DFT results

crystal, space group, case, method, remark, result
Hf2SnS5Te, "P3m1, #156", "neutral Te self-interstitial (Te_i), supercell of 36 atoms", mBEEF, doubtful, electronic density of states near the Fermi level (within about 0.4 eV) 0.098 states/eV per atom
Fe6AlGe, "P-6m2, #187", -, HSE06, -, electronic density of states near the Fermi level (within about 0.4 eV) 0.396 states/eV per atom; spin polarization ratio near the Fermi energy -37.54 %; maximum spin magnetic moment on a single atom 2.927 μ_B
PtNi2Ag3O6, "C2/m, #12", "neutral Ni-on-Ag antisite defect (NiAg) (site 1 of 2), supercell of 36 atoms", r2SCAN, doubtful, electronic density of states near the Fermi level (within about 0.4 eV) 0.278 states/eV per atom; spin polarization ratio near the Fermi energy 87.79 %; total spin magnetic moment of the cell 8 μ_B; maximum spin magnetic moment on a single atom 1.485 μ_B
Sn3Si5Ge8, Pm, -, PBEsol, -, electronic density of states near the Fermi level (within about 0.4 eV) 0.084 states/eV per atom
TiHf4NbC6, "P3m1, #156", "neutral Nb-on-Ti antisite defect (NbTi), supercell of 48 atoms", PBEsol, -, electronic density of states near the Fermi level (within about 0.4 eV) 0.213 states/eV per atom
Sr2Zn4GeSi3, P-4m2, "neutral Si-on-Zn antisite (site 3 of 3), 30-atom cell", BEEF-vdW, -, electronic density of states near the Fermi level (within about 0.4 eV) 0.210 states/eV per atom
ZrTi3N, "Pm-3m, #221", -, SG4, -, electronic density of states near the Fermi level (within about 0.4 eV) 0.999 states/eV per atom
Y4Zn3In, R-3m, -, r²SCAN+SOC, -, electronic density of states near the Fermi level (within about 0.4 eV) 0.695 states/eV per atom
La8P3Se5, "R-3m, #166", "neutral Se-site vacancy (VSe) (site 1 of 3), supercell of 32 atoms", r²SCAN+SOC, -, electronic density of states near the Fermi level (within about 0.4 eV) 0.469 states/eV per atom
SnMoTe4, "P-6m2, #187", "neutral Sn-on-Te antisite defect (SnTe) (next to 3 Sn), supercell of 24 atoms", rVV10, doubtful, electronic density of states near the Fermi level (within about 0.4 eV) 0.381 states/eV per atom
tantalum(III) nitride (TaN), "P-62m, #189", "Ca on the Ta site (CaTa) (3-fold site), substitution level 1/18", r2SCAN, -, electronic density of states near the Fermi level (within about 0.4 eV) 0.160 states/eV per atom
spinel FeV2O4, -, "Al on the Fe site (Al_Fe), substitution level 1/4", PBEsol, -, electronic density of states near the Fermi level (within about 0.4 eV) 0.760 states/eV per atom; spin polarization ratio near the Fermi energy 76.27 %; total spin magnetic moment of the cell 4.476 μ_B; maximum spin magnetic moment on a single atom 3.102 μ_B
BaCa4Mg, "P4/mmm, #123", "Pb on the Mg site (PbMg), substitution level 1/4", PBEsol, -, electronic density of states near the Fermi level (within about 0.4 eV) 1.168 states/eV per atom
filled skutterudite SrPt4Ge12, -, -, PBEsol, -, electronic density of states near the Fermi level (within about 0.4 eV) 0.479 states/eV per atom
Ta4Cr2C3, "P3m1, #156", -, HSE06, -, electronic density of states near the Fermi level (within about 0.4 eV) 0.292 states/eV per atom
tantalum disulphide (TaS2), "R-3m, #166", "F on the S site (FS) (site 1 of 2), substitution level 1/16", HSE06+D3(BJ), -, electronic density of states near the Fermi level (within about 0.4 eV) 0.341 states/eV per atom
Ta5CdSe12, "P3, #143", closely spaced impurity pair, r²SCAN+D3(BJ), -, electronic density of states near the Fermi level (within about 0.4 eV) 0.608 states/eV per atom
Nb3TiC2Ge2, "P3m1, #156", -, PBEsol, -, electronic density of states near the Fermi level (within about 0.4 eV) 0.466 states/eV per atom
Ta2WTiC4, "Cmmm, #65", "neutral Ta-on-W antisite defect (TaW), supercell of 32 atoms", optPBE-vdW, -, electronic density of states near the Fermi level (within about 0.4 eV) 0.331 states/eV per atom
CrRu2, "Pnma, #62", -, vdW-DF2, -, electronic density of states near the Fermi level (within about 0.4 eV) 0.891 states/eV per atom
HfFe2Al, "P4/mmm, #123", "Zr on the Hf site (ZrHf), 12.5% Zr substitution", TPSS, doubtful: the result may owe much to the strain of another method's geometry, electronic density of states near the Fermi level (within about 0.4 eV) 0.906 states/eV per atom; spin polarization ratio near the Fermi energy -42.65 %; total spin magnetic moment of the cell 5.905 μ_B; maximum spin magnetic moment on a single atom 0.693 μ_B
TiNb4TaC6, "P1, #1", "S on the C site (SC) (next to 3 Nb, 1 Ta and 2 Ti), substitution level 1/18", optB88-vdW, -, electronic density of states near the Fermi level (within about 0.4 eV) 0.344 states/eV per atom
CuZnCr4S8, "I-4m2, #119", "neutral S-on-Cr antisite defect (SCr), supercell of 28 atoms", PBEsol, -, electronic density of states near the Fermi level (within about 0.4 eV) 0.246 states/eV per atom; spin polarization ratio near the Fermi energy 69.68 %; total spin magnetic moment of the cell 19.96 μ_B; maximum spin magnetic moment on a single atom 2.709 μ_B
Sr2Rh3AgSb4, P-4m2, -, r2SCAN, -, electronic density of states near the Fermi level (within about 0.4 eV) 0.529 states/eV per atom
Ti2VMo5, "I4/mmm, #139", "Ta on the vanadium site (Ta_V), substitution level 1/4", r²SCAN+SOC, -, electronic density of states near the Fermi level (within about 0.4 eV) 1.009 states/eV per atom
Mg2Pt9Ni, "P4/mmm, #123", "Li on the Mg site (LiMg), substitution level 1/8", r2SCAN, -, electronic density of states near the Fermi level (within about 0.4 eV) 0.844 states/eV per atom; spin polarization ratio near the Fermi energy -14.35 %; maximum spin magnetic moment on a single atom 0.920 μ_B
niobium(IV) sulfide (NbS2), "P-6m2, #187", -, HSE06+D3(BJ), -, electronic density of states near the Fermi level (within about 0.4 eV) 0.603 states/eV per atom
TiRu3O8, P2/m, -, HSE03, -, electronic density of states near the Fermi level (within about 0.4 eV) 0.270 states/eV per atom
ordered Sn0.1Ge0.9, "I-4m2, #119", -, PBEsol, -, electronic density of states near the Fermi level (within about 0.4 eV) 0.062 states/eV per atom
Ir2Si, "Pnma, #62", -, TM, -, electronic density of states near the Fermi level (within about 0.4 eV) 0.482 states/eV per atom
Ta5As2P3, P-6m2, "Sb substituting for P (site 2 of 2), 1 in 9", HSE06, -, electronic density of states near the Fermi level (within about 0.4 eV) 0.121 states/eV per atom
MnCoPd3Ni3, "P4mm, #99", -, r²SCAN+rVV10, doubtful: the cell isn't fully relaxed, electronic density of states near the Fermi level (within about 0.4 eV) 0.678 states/eV per atom; spin polarization ratio near the Fermi energy -53.84 %; maximum spin magnetic moment on a single atom 3.847 μ_B